1. Ti3MoSi3Ge in Pm: DFT (PBE) mean distance from the Mo site to its 7 nearest neighbours 2.621 Å